Calculated properties

Hf₂Rh₅Ir (Pbam, orthorhombic)
functional: DFT-r2SCAN
magnitude of CQ(Ir): 143 MHz
highest zero-field quadrupole resonance frequency of the Ir nuclei: 71.7 MHz

Sr2CuAl (R3m)
functional: r2SCAN+rVV10
magnitude of CQ(Al): 7.40 MHz
highest zero-field quadrupole resonance frequency of the Al nuclei: 2.22 MHz

Fm-3m PbSe(111) on R-3 Zn2SiO4(21-31)
functional: r2SCAN+rVV10 with HSE06 band edges
remark: this method missed its lab check
conduction band offset ΔEc (positive if lower in the substrate): -1.37 eV

Rb₂AuTaSe₄ (Fddd, orthorhombic), Au-197 Mossbauer data
functional: r2SCAN+rVV10
quadrupolar splitting for Au: -1.40 mm/s
EFG Vzz (Au): -13.2 ×10²¹ V/m²
asymmetry parameter of the electric field gradient at Au: 0.13